First-principles data

orthorhombic ScInTe3 (Cmc21) | r2SCAN+D3(BJ) (remark: without LO-TO splitting) | highest zone-center phonon: 234 cm-1
Ga5PAs2Sb2 (Imm2) | DFT (PBEsol) (remark: without LO-TO splitting) | highest zone-center phonon: 348 cm-1
trigonal ordered In0.5Ga1.5NAs (P3m1) | DFT (PBEsol) (remark: without LO-TO splitting) | highest zone-center phonon: 580 cm-1
HfCuSn (P63mc) | PET-OMat-S (machine-learned potential) (remark: without LO-TO splitting) | highest zone-center phonon: 197 cm-1
tetragonal MoFe2Ni (P4/mmm), at 2.5 gigapascals | EAM (force field) (remark: doubtful: it relaxed to a cell whose proportions differ from the given one's by over 8%; without LO-TO splitting) | highest zone-center phonon: 303 cm-1
cubic ordered NbW0.5Mo0.5 (F-43m) | DFT (PBEsol) (remark: without LO-TO splitting) | highest zone-center phonon: 258 cm-1
orthorhombic NbTa2Mo3 (Cmm2) | DFT (PBEsol) (remark: without LO-TO splitting) | highest zone-center phonon: 256 cm-1
tetragonal B2NAs (P-4m2), at 7.5 gigapascals | r2SCAN meta-GGA (remark: without LO-TO splitting) | highest zone-center phonon: 887 cm-1
triclinic ordered ScIn0.75Ga0.25O3 (P-1) | r2SCAN meta-GGA (remark: without LO-TO splitting) | highest zone-center phonon: 673 cm-1
orthorhombic Cd5Hg2S6Se (Imm2), +2% axial strain in the [100] direction | HSE06 hybrid DFT (remark: without LO-TO splitting) | highest zone-center phonon: 284 cm-1
CaPtSiGe2 (I4mm), +1.2% biaxial strain in the (110) plane | HSE06 hybrid DFT (remark: without LO-TO splitting) | highest zone-center phonon: 361 cm-1
orthorhombic SnPtS4 (Imma) | DFT (PBEsol) (remark: without LO-TO splitting) | highest zone-center phonon: 339 cm-1